Within PW91, a thin film exposing the (111) face of Fe (elemental iron) (ca. 8 Å thick, outermost iron exchanged for nickel) is found to have a work function of 4.48 eV.
Within GGA-PBEsol, a (100) slab of HFeSe2 (Pnma) (6.0-Å-thick slab) (remark: doubtful) is found to have a work function of 4.95 eV.
Within PBE+D3(BJ), a two-dimensional (2D) nanosheet of HfSeTe (P3m1) (number of layers: 2) (remark: doubtful) is found to have a work function of 4.85 eV.
Within GGA-PBE, a thin film exposing the (10-10) face of Ti (titanium) (ca. 13 Å thick, outermost titanium exchanged for cobalt) is found to have a work function of 4.29 eV.